Computed values

Formula, Space group, System, Method, Remark, Result
B2Al2AsPSb2, "R3m, no. 160", -, LDA, -, hole eff. mass (directional harmonic avg.) 0.251 mₑ
Ti2CO6, "C222, no. 21", -, PBE, doubtful, hole eff. mass (directional harmonic avg.) 2.084 mₑ
GaIn3O6, Cm, -, PBE+D3(BJ), doubtful, hole eff. mass (directional harmonic avg.) 2.627 mₑ
As4S3Se3, "Cm, no. 8", "ultrathin sheet, 2 layers thick", PBE+D3(BJ), doubtful, hole eff. mass (directional harmonic avg.) 0.409 mₑ
Mg3ZnSi4N8, "P1, no. 1", -, optB88-vdW, -, hole eff. mass (directional harmonic avg.) 1.194 mₑ
In3Al2GaN6, P31m, -, PBE, -, hole eff. mass (directional harmonic avg.) 0.317 mₑ; Hill-averaged shear modulus GH 73.20 GPa; E_Hill 188.3 GPa; highest zone-center phonon frequency of the computed cell 682.7 1/cm; InGaN2–InAlN2 mixing energy (P3m1 endmembers as reference) -1.527 meV atom⁻¹; ν (Hill average) 0.286
InAlO3, "R3c, no. 161", -, LAK, -, hole eff. mass (directional harmonic avg.) 2.931 mₑ
In2AlGaO6, "Cm, no. 8", -, PBE+D3(BJ), doubtful, hole eff. mass (directional harmonic avg.) 3.445 mₑ
chloromagnesite (anhydrous magnesium chloride), -, "ultrathin sheet, 3 layers thick", WC, -, hole eff. mass (directional harmonic avg.) 5.748 mₑ
NaLiNb2O6, R3, -, PBEsol, -, hole eff. mass (directional harmonic avg.) 2.671 mₑ; LiNbO3–NaNbO3 mixing energy (R3c endmembers as reference) 16.64 meV atom⁻¹
SnSSe, "C2/m, no. 12", "ultrathin sheet, 3 layers thick", r2SCAN+D3(BJ), -, hole eff. mass (directional harmonic avg.) 0.615 mₑ
Cs2PbSnI4Br2, Pmmm, -, revPBE+D3(BJ), -, hole eff. mass (directional harmonic avg.) 0.066 mₑ
Mg3ZnGe4O12, "C2, no. 5", -, PBE, -, hole eff. mass (directional harmonic avg.) 2.056 mₑ; MgGeO3–ZnGeO3 mixing energy (C2/c endmembers as reference) 2.795 meV atom⁻¹
lutetium orthotantalate (LuTaO4), "I4_1/amd, no. 141", -, r2SCAN, -, hole eff. mass (directional harmonic avg.) 1.589 mₑ
Sn3SiS8, "C2, no. 5", -, revPBE, doubtful, hole eff. mass (directional harmonic avg.) 2.200 mₑ
Ga2AlAs3, "Cc, no. 9", -, r2SCAN, -, hole eff. mass (directional harmonic avg.) 0.209 mₑ
Y2ScAlN4, "I4/mmm, no. 139", -, PBE, -, hole eff. mass (directional harmonic avg.) 0.360 mₑ; Hill-averaged shear modulus GH 127.0 GPa; E_Hill 306.1 GPa; highest zone-center phonon frequency of the computed cell 609.1 1/cm
gallium monoselenide (GaSe), "C2/m, no. 12", "ultrathin sheet, layer number N = 1", r2SCAN+D3(BJ), -, hole eff. mass (directional harmonic avg.) 0.889 mₑ
HfZrS2Se2, "Cm, no. 8", -, r2SCAN+D3(BJ), -, hole eff. mass (directional harmonic avg.) 0.336 mₑ
Hf4TiSe10, C2/m, -, r2SCAN+D3(BJ), -, hole eff. mass (directional harmonic avg.) 0.246 mₑ
Cs3SnPb2Br9, "P-3m1, no. 164", -, vdW-DF-C09, -, hole eff. mass (directional harmonic avg.) 0.088 mₑ; highest zone-center phonon frequency of the computed cell 192.3 1/cm
Mg2Cd3ZnO6, "C2/m, no. 12", -, revPBE, doubtful, hole eff. mass (directional harmonic avg.) 0.953 mₑ
bismuth tellurium iodide (BiTeI), "P6_3mc, no. 186", "ultrathin sheet, layer number N = 1", PBE+D3(BJ), -, hole eff. mass (directional harmonic avg.) 0.743 mₑ
GeSn2S3Se3, "Cm, no. 8", -, r2SCAN+rVV10, doubtful, hole eff. mass (directional harmonic avg.) 0.879 mₑ